According to r2SCAN, the (11-20) surface of YAlO3 in R-3c (7.9 Å film) has a surface energy of 1.52 J/m2.
At the rigid-ion Morse (force field) level, the (100) surface of anatase-type ZrO2 in I41/amd (4.0 Å film) shows a surface energy of 1.91 J/m2. Measurements on ZrO2 (monoclinic, P21/c) find a mean surface energy of 2.9 J/m² (surface enthalpy, hydrated surface, averaged over facets, calorimetry on nanoparticles).
At the PET-MAD-S 1.6 (machine-learned potential) level, the (100) surface plane of Ag2CuSn in Pmn2_1, #31 (9.2-Å-thick slab) shows a surface energy of 0.79 J/m2.
At the PBE level, the (010) surface plane of Bi3SbSe2Te4 in Cm, #8 (6.4-Å-thick slab) (remark: doubtful: it includes the strain energy of another functional's geometry) shows a surface energy of 0.49 J/m2.
According to PBEsol, the (100) surface plane of Mo5Nb in P2/m, #10 (8.3-Å-thick slab) (remark: doubtful: it includes the strain energy of another functional's geometry) has a surface energy of 3.56 J/m2.
At the SevenNet-l3i5 (machine-learned potential) level, the (11-20) surface of Al4P3As in R3m (9.8 Å film) shows a surface energy of 0.81 J/m2.
At the MACE-MPA-0 (machine-learned potential) level, the (11-20) surface of theta-TaN in P-6m2 (8.9 Å film) shows a surface energy of 2.68 J/m2.
At the r2SCAN+rVV10 level, the (101) surface plane of As2BaCo2 in I4/mmm, #139 (7.3-Å-thick slab) (remark: doubtful: it includes the strain energy of another functional's geometry) shows a surface energy of 1.13 J/m2.